TiTaRe₂ (Fm-3m), neutral missing titanium atom, relative to the pure elements, supercell of 32 atoms by r²SCAN -> defect formation energy 6.15 eV
SiO2 (Pna21) by PBE -> computed band gap 5.72 eV; vs expt.: SiO2 (phase not stated): band gap = 9.0 eV (300 K)
ScZnInO₄ (R3m) by SevenNet-l3i5+D3(BJ) (machine-learned potential) -> volume 12.8 Å³/atom
alumina, slab model of the (0001) surface, thickness of about 9 Å, with substitution of the outermost Al by In by HSE06@PBE -> computed smallest direct gap 3.595 eV